Crystal  Symmetry  System  Functional  Result  experiment
BaCaSn2O6  Pm  -  DFT (LDA)  calculated lowest direct band-gap energy E_dir 1.603 eV  -
In8PAs7  I-42m  at 2 GPa  DFT-PBEsol  cell length a 6.003 Å; c-axis lattice parameter 23.97 Å; ρ 5.667 g cm⁻³; average nearest-neighbor distance 2.584 Å; shortest P–X distance (X in the first shell) 2.538 Å; d_max from P to its first coordination shell 2.538 Å  -
Ta3Mo3C4  P3m1, no. 156  -  RPBE  DOS within ~0.4 eV of EF 0.478 states/eV per atom  -
BaSe  Fm-3m, no. 225  on the lattice of SrSe  GW (G0W0 from PBE)  calculated lowest direct band-gap energy E_dir 2.890 eV  unstrained BaSe (NaCl structure, Fm-3m): smallest direct gap 3.66 eV (2 K, at X)